With r2SCAN on r2SCAN+rVV10 geometries, we obtain for a surface In atom (bonded to 5 O, and to Cl of the adsorbate; 1.2 Å below the adsorbate-free surface's top heavy atom) beside the adsorbed product of the step MoO2Cl2 → MoO2Cl* + Cl* on bare bixbyite In2O3(111) (coverage 0.56 per nm²) (remark: the product may have lower forms) a ground-state Bader charge of In of 1.88 e and an atoms-in-molecules (AIM) charge on In with the core vacancy present and its charge counted of 2.30 e.